Calculated properties

Formula & Space group & Method & Bandwidth of hyperbolic dispersion [eV] & C* value in CIELAB colour space & Lightness index L* & a* & CIELAB b* & Plasma energy (minimum over polarisation directions) [eV] \\
\hline
Nb$_{2}$Se$_{3}$ & P2$_{1}$/m & DFT-r2SCAN & 0.00 & 1 & 68 & 1 & 0.00 & 1.23 \\
CdIn$_{8}$Ni$_{2}$ & Cmmm & DFT-r2SCAN & 0.03 & 2 & 85 & 1 & 2 & 2.73 \\
GaLiMg & P6$_{3}$/mmc & DFT-r2SCAN & 0.00 & 5 & 89 & 1 & 5 & 6.37 \\
CoFeScSi$_{2}$ & I$\bar{4}$m2 & DFT-r2SCAN & 0.00 & 5 & 70 & 5 & 1 & 3.87 \\
Cd$_{2}$Mg$_{2}$Sr & I4/mmm & r²SCAN+rVV10 & 0.00 & 11 & 86 & -3 & 11 & 6.26 \\
HfZrSiCl2 & P3m1 & r²SCAN+rVV10 & 1.29 & 13 & 64 & 1 & 13 & 0.51 \\
SbSeY & P4/nmm & DFT-r2SCAN & 0.86 & 3 & 66 & 3 & 0.00 & 0.42 \\
GeSr$_{3}$Tl$_{2}$ & Cmcm & r²SCAN+rVV10 & 0.59 & 1 & 75 & 0.00 & -1 & 0.83 \\